Calculated properties

InSe3 (space group P1) was studied in r2SCAN+rVV10 shifted to the HSE06 gap, where its n(589 nm) at 43° from the a axis equals 3.01, its principal refractive index at 589 nm (axis inclined 38° to c) equals 3.25 and its real part of the refractive index at 589 nm with the electric field 40° off the b axis equals 3.81.

Fr2(O2)F6 (space group P1) was studied in r2SCAN, where its effective electron mass at 2° to the [011̄] direction equals 4.9 m_0 and its electron mass in a direction 3° away from the perpendicular to the b–c plane equals 11 m_0.

Within r2SCAN, BeGaF₅ (space group C2/c) is found to have an electron density-of-states effective mass of 0.68 m_0, an effective density of states for electrons at T = 300 K of 1.4e+19 cm⁻³, an energy difference between the first and second conduction bands of 2.67 eV, a hole eff. mass of 6.1 m_0, a hole DOS effective mass of 6.2 m_0 and an effective density of states in the valence band at 300 K of 3.9e+20 cm⁻³.

Within r2SCAN, Y₄FeAl (space group C2/m) is found to have a modulus of rigidity of 18.3 GPa, an elastic modulus of 48.6 GPa, a Poisson's ratio of 0.33, a crystal density of 4.61 g cm⁻³, an inverse volume compressibility of 47.1 GPa and a universal anisotropy index (5G_V/GR + KV/KR − 6) of 1.1.

Within r2SCAN, W3Rh5 (space group Cmmm) is found to have a perceptual lightness L* of 85, a CIELAB red-green coordinate a* of 0.00, a b* value of 2 and a C* value in CIELAB color space of 2.

Within r2SCAN+U, Ca3MnFe2O8 (space group P21) is found to have a closest Fe–O contact distance of 1.85 Å, a closest Mn–O contact distance of 1.85 Å and a closest Ca–O contact distance of 2.29 Å.

K₂Sc₂ZrTe₆ (space group C2/m) was studied in r2SCAN+rVV10, where its number of 5p electrons per tellurium atom in filled states equals 4.7 and its Te 5p-band center vs. VBM (occupied states) equals -2.35 eV.

Within r2SCAN, YCuAg (space group C2/m) is found to have a modulus of rigidity of 30.3 GPa, an elastic modulus of 81.5 GPa, a Poisson's ratio of 0.34, a crystal density of 7.34 g cm⁻³, an inverse volume compressibility of 87.0 GPa and a universal anisotropy index (5G_V/GR + KV/KR − 6) of 1.2.